Computed values

Calculations on a (010)-oriented surface of orthorhombic Ba2(PO4)I (space group Pbcm, #57) (against: Si) with band alignment (HSE06, as a correction to r2SCAN+rVV10) yield an electron barrier height Φe from silicon calculated with the HSE06 hybrid functional of 3.06 eV, a VBO relative to Si (HSE06, positive for a VBM below that of Si) of 1.11 eV and a minimum band offset relative to silicon (HSE06) of 1.11 eV.
With band alignment (HSE06, as a correction to r2SCAN+rVV10), we obtain for the (001) surface of KNaGa2Ti4O12 (space group P21/m) (against: Si) an electron barrier height Φe from silicon calculated with the HSE06 hybrid functional of 3.28 eV, a VBO relative to Si (HSE06, positive for a VBM below that of Si) of 0.42 eV and a minimum band offset relative to silicon (HSE06) of 0.42 eV.